First-principles data

Q: What does PET-OMat-S (machine-learned potential) give for Co$_{2}$SrGeN [Cmcm, no. 63]?
A: The V/N is 14.7 Å^3/atom.

Task: estimate the r²SCAN+D3(BJ)+SOC result for ordered Cd$_{0.2}$Zn$_{0.8}$Te(100) [I$\bar{4}$, no. 82] (9.7 Å film) (remark: doubtful: it includes the strain energy of another functional's geometry).
Answer: γ$_{surf}$ 0.70 J m-2

Task: estimate the PBEsol result for substitutional Al on the Co site (AlCo) in Co$_{4}$FeHf [F$\bar{4}$3m, no. 216] (1 in 16).
Answer: energy of substitution -0.49 eV

Q: What does PBEsol give for the (10-10) surface of AlSiO3 [P-31m] (16.4 Å film)?
A: The EA is 2.17 eV.

Task: estimate the r2SCAN result for a neutral Ag vacancy (12-fold site) in Ag6Sn5 [C2/m] (33-atom cell).
Answer: average outward breathing displacement of the defect's nearest neighbours 0.014 Å and maximum host-atom displacement 0.453 Å

Q: What does SCAN give for a neutral Mo interstitial (Mo_i) in orthorhombic MoPO4 [Cmcm] (48-atom cell) (remark: not the ground state; doubtful)?
A: The total magnetic moment per cell is 18 Bohr magnetons and the maximum spin magnetic moment on a single atom is 2.550 Bohr magnetons.

Task: estimate the HSE06 result for PtNiSi$_{4}$ [P4/mmm, no. 123].
Answer: V/N 14.4 Å^3/atom

Q: What does HSE06 give for Cl substituting for S (1-fold site) in PbN2S2 [P212121] (1 in 16) (remark: doubtful: it includes the strain energy of another functional's geometry)?
A: The energy of substitution is 1.29 eV.